First-principles data

P in place of Co at the Σ3 (112)[1-10] symmetric tilt boundary of CaF2-structure CoSi2, solute concentration at the boundary of 1 atom/1.04 nm² | PBEsol (remark: not checked against measurements) | minimum segregation energy over all sites, relative to a substitutional site in bulk CoSi2 (negative if bound): -0.59 eV